DFT results

Calculations on VTa₂NbC₄ in R3̄m with r2SCAN yield a density of states N(E) averaged over approximately E_F ± 0.4 eV of 0.376 states/eV per atom.

With r2SCAN, we obtain for a neutral Si-on-B antisite defect (Si_B) in YFe₂BSi in I4mm (25 atoms/cell) a density of states N(E) averaged over approximately E_F ± 0.4 eV of 0.503 states/eV per atom, a spin polarization ratio near the Fermi energy of 11.88 %, a total spin magnetic moment of the cell of 20.47 Bohr magnetons and a largest atomic spin magnetic moment of 2.201 Bohr magnetons.

With r2SCAN, we obtain for ordered Cr₃Sn₀.₇₅Si₀.₂₅ in Fm3̄ a density of states N(E) averaged over approximately E_F ± 0.4 eV of 0.850 states/eV per atom and a mixing energy relative to Cr₃Si and Cr₃Sn in the Pm3̄n structure of 4.566 meV atom⁻¹.

Calculations on copper(II) oxide in P4₂/mmc with r2SCAN+rVV10 yield a density of states N(E) averaged over approximately E_F ± 0.4 eV of 0.567 states/eV per atom.

With HSE06+D3(BJ), we obtain for O substituting for S (site 3 of 5) in Sn4S5SeTe2 in Pm (1 in 10) a density of states N(E) averaged over approximately E_F ± 0.4 eV of 0.133 states/eV per atom.

With MGGAC, we obtain for an Ag-for-Ti substitution (Ag_Ti) in Ti₄O₅ in I4/m (substituted fraction x = 1/16) a density of states N(E) averaged over approximately E_F ± 0.4 eV of 0.335 states/eV per atom.

With LDA, we obtain for AgCu₂GaS₄ in Pmn2₁ a density of states N(E) averaged over approximately E_F ± 0.4 eV of 0.652 states/eV per atom.

With optB88-vdW, we obtain for Ga substituting for Pb in SrYPb6 in Fm-3m (1 in 24) a density of states N(E) averaged over approximately E_F ± 0.4 eV of 0.421 states/eV per atom.